First-principles data

- MnCo2Ni in Pmm2, neutral Co vacancy (next to 6 Co, 4 Mn and 2 Ni), 32-atom cell, from the pure elements: PET-OMat-S (machine-learned potential) defect formation energy 1.8 eV
- cubic zirconium(III) nitride, neutral missing zirconium atom (v_Zr), 54-atom cell, N-rich: r2SCAN meta-GGA (remark: doubtful) defect formation energy -1.2 eV
- WNbS3Se, neutral missing niobium atom (v_Nb) in a sheet, 36-atom cell, from the pure elements: DFT-LDA (remark: doubtful: it includes the strain energy of another functional's geometry) defect formation energy 7.1 eV
- fcc lanthanum metal, neutral lanthanum vacancy (v_La), 36-atom cell, from the pure elements: MACE-MPA-0 (machine-learned potential) defect formation energy 1.4 eV
- ordered Hf0.5Zr0.5S2 in P-3m1, No. 164, neutral native sulfur interstitial (S_i), 36-atom cell, from the pure elements: PBE+D3(BJ) defect formation energy 1.2 eV
- ordered Ta0.25Nb0.75Se2 in P2/m, No. 10, neutral missing selenium atom (v_Se) (site 2 of 4), 24-atom cell, from the pure elements: DFT (PBEsol) defect formation energy 3.0 eV
- ε-Ti2N in P42/mnm, neutral Ti vacancy, 24-atom cell, Ti-rich: DFT (PBE) defect formation energy 3.7 eV
- TaW3Se4Te4 in P3m1, neutral Se vacancy (site 3 of 4), 36-atom cell, from the pure elements: DFT-LDA (remark: doubtful: it includes the strain energy of another functional's geometry) defect formation energy 3.1 eV
- CsSeO4 in I41/amd, neutral Se vacancy, 24-atom cell, from the pure elements: DFT (PBE) (remark: doubtful: it includes the strain energy of another functional's geometry) defect formation energy -1.3 eV
- Hg2MgLi4Ge in R3m, No. 160, neutral missing lithium atom (v_Li) (next to 3 Ge, 4 Hg, 4 Li and 3 Mg), 32-atom cell, from the pure elements: SevenNet-0 (machine-learned potential) defect formation energy 0.6 eV
- ordered Si0.5Ge0.5 in I-4m2, No. 119, neutral silicon-on-germanium antisite defect (Si_Ge) (next to 2 Ge and 2 Si), under -0.8% of biaxial strain in the (001) plane, 30-atom cell, Ge-rich: PET-OMat-S (machine-learned potential) defect formation energy -0.1 eV
- fcc iridium in Fm-3m, No. 225, neutral oxygen at an interstitial site (O_i), 27-atom cell, from the pure elements: DFT (PBEsol) (remark: doubtful) defect formation energy 4.9 eV
- O3-ScNaO2, neutral missing oxygen atom (v_O), 28-atom cell, from the pure elements: DFT (PBEsol) defect formation energy 6.8 eV
- 2H-molybdenum(IV) telluride, neutral tellurium-on-molybdenum antisite defect (Te_Mo), under -2% of biaxial strain in the (0001) plane, 24-atom cell, Te-rich: rev-vdW-DF2 defect formation energy 2.7 eV
- ScSi2TaO8 in I-4m2, No. 119, neutral missing oxygen atom (v_O) (site 2 of 2), 36-atom cell, from the pure elements: DFT (PBE) defect formation energy 5.2 eV
- InBaBO3F2 in P-62c, No. 190, neutral missing barium atom (v_Ba), 48-atom cell, from the pure elements: MACE-MPA-0 (machine-learned potential) defect formation energy 6.4 eV
- Ti2Zr2CN3 in R3m, No. 160, neutral zirconium-on-titanium antisite defect (Zr_Ti) (next to 3 C and 3 N), 32-atom cell, from the pure elements: SevenNet-l3i5 (machine-learned potential) defect formation energy 0.2 eV
- SnPb2Se3 in P-3m1, No. 164, neutral missing tin atom (v_Sn), 24-atom cell, from the pure elements: DFT-LDA (remark: doubtful: it includes the strain energy of another functional's geometry) defect formation energy 2.0 eV
- trigonal tellurium in P3121, No. 152, neutral tellurium vacancy (v_Te), 27-atom cell, from the pure elements: SevenNet-l3i5 (machine-learned potential) defect formation energy 0.3 eV; vs lab value: Te (P3121): vacancy formation energy 0.8 eV (single crystal, approximate, from quenched-in acceptor concentration attributed to vacancies, quenching)
- cubic aluminum monophosphide, neutral lithium at an interstitial site (Li_i), 54-atom cell, P-rich: DFT (PBE) defect formation energy 0.3 eV
- AlGa2Sc3N6 in Cm, No. 8, neutral missing gallium atom (v_Ga) (site 1 of 2), 36-atom cell, from the pure elements: MACE-MPA-0 (machine-learned potential) defect formation energy 4.8 eV
- InGa7Se8 in P3m1, neutral In-on-Ga antisite (site 7 of 7), 48-atom cell, from the pure elements: DFT-LDA (remark: doubtful: it includes the strain energy of another functional's geometry) defect formation energy 0.1 eV
- CoNiSi in F-43m, neutral Ni-on-Co antisite, 24-atom cell, from the pure elements: PET-OMat-S (machine-learned potential) defect formation energy -0.4 eV
- ordered Sn0.125Ge0.875 in P-43m, No. 215, neutral missing tin atom (v_Sn), 32-atom cell, Ge-rich: DFT (PBE) defect formation energy 2.5 eV